Task: estimate the Boltzmann equation in r2SCAN+U result for La₃Mo₂O₁₀ (P1) (remark: without scattering by spins).
Answer: ratio of the lattice thermal conductivity in r2SCAN+U at 300 K in the best direction to that in the worst 1.3, lattice thermal conductivity in r2SCAN+U at 300 K in the worst direction 2.04 W/(m K) and mean lattice thermal conductivity at 300 K by the Boltzmann equation in r2SCAN+U 2.28 W/(m K)

Task: estimate the Boltzmann equation in r2SCAN+U result for RbCoMnO₄ (P2₁/m) (temperature: 300).
Answer: ratio of the lattice thermal conductivity in r2SCAN+U at 300 K in the best direction to that in the worst 9.4, mean width of the phonons, as a share of their frequency, in r2SCAN+U at 300 K 1.0 % and share of the lattice thermal conductivity that is tunnelling between modes at 300 K by the Boltzmann equation in r2SCAN+U 3.00 %

Q: What does Boltzmann equation in r2SCAN+U give for CaNpO4 (Cmmm) (temperature: 300)?
A: The ratio of the lattice thermal conductivity in r2SCAN+U at 300 K in the best direction to that in the worst is 2.6, the mean width of the phonons, as a share of their frequency, in r2SCAN+U at 300 K is 2.7 % and the share of the lattice thermal conductivity that is tunnelling between modes at 300 K by the Boltzmann equation in r2SCAN+U is 3.00 %.

Q: What does Boltzmann equation in r2SCAN+U give for CuTi2O5 (C2/c) (remark: without scattering by spins)?
A: The ratio of the lattice thermal conductivity in r2SCAN+U at 300 K in the best direction to that in the worst is 1.4, the lattice thermal conductivity in r2SCAN+U at 300 K in the worst direction is 4.77 W/(m K) and the mean lattice thermal conductivity at 300 K by the Boltzmann equation in r2SCAN+U is 5.45 W/(m K).

Task: estimate the Boltzmann equation in r2SCAN+U result for La₃VO₆ (Cmc2₁) (remark: without scattering by spins).
Answer: ratio of the lattice thermal conductivity in r2SCAN+U at 300 K in the best direction to that in the worst 1.6, lattice thermal conductivity in r2SCAN+U at 300 K in the worst direction 2.13 W/(m K) and mean lattice thermal conductivity at 300 K by the Boltzmann equation in r2SCAN+U 2.68 W/(m K)

Task: estimate the Boltzmann equation in r2SCAN+U result for RaNiO(O₂) (Cmc2₁) (remark: without scattering by spins).
Answer: ratio of the lattice thermal conductivity in r2SCAN+U at 300 K in the best direction to that in the worst 2.1, lattice thermal conductivity in r2SCAN+U at 300 K in the worst direction 1.17 W/(m K) and mean lattice thermal conductivity at 300 K by the Boltzmann equation in r2SCAN+U 1.79 W/(m K)